DFT results

Q: What does r2SCAN give for Ca2CuGa7 (No. 115)?
A: The average Bader volume of Ca is 14.4 Å3, the average Bader volume of Cu is 17.3 Å3 and the average Bader volume of Ga is 20.5 Å3.